With DFT-HSE06, we obtain for molybdenum in an interstitial position in Ge a nearest-neighbour Mo–Ge distance, charge state +1 of 2.47 Å and a nearest-neighbour Mo–Ge distance, charge state 0 of 2.46 Å.